DFT-PBEsol predicts that Cr1 N1 Ti3 in Pm-3m (at 1.5 GPa) (remark: doubtful) has a net spin moment of 0.22 μB/atom. DFT-PBEsol predicts that GaSb in P4/mmm has a volume of 23.1 Å^3/atom. rev-vdW-DF2 gives B1 N2 Sc1 in P-3m1 a calculated VBM–CBM gap of 0.00 eV. DFT-PBE gives LiNbO3-type magnesium titanate in R3c (remark: doubtful) an electron effective mass m* of 1.83 m_e. vdW-DF2 gives ordered RuGe0.25Si0.75 in R3 (-1.5% biaxial strain in the (0001) plane) (remark: doubtful: the gap is so narrow that the bands may be crossed or inverted) a calculated VBM–CBM gap of 0.13 eV. r2SCAN+rVV10 gives Ba1 O3 Ta1 in Pm-3m (+2% biaxial strain in the (111) plane, other dimensions held) a mean density of states in a window of roughly ±0.2 eV centred on EF of 0.244 states/eV per atom, a strain energy Es of 13.92 meV per atom and a mean in-plane stress σ∥ (positive = tensile) of 8.255 GPa. DFT-PBE gives cadmium chromium selenide in Fd-3m (on the lattice of CuCr2Se4) a ⟨dNN⟩ of 2.467 Å and an average nearest-neighbor distance at the 4-coordinate Cd site of 2.508 Å. In experiments on HfS2 (P-3m1), the band gap is 1.9 eV. hybrid DFT (HSE06) gives 1T-hafnium disulfide a calculated VBM–CBM gap of 1.63 eV.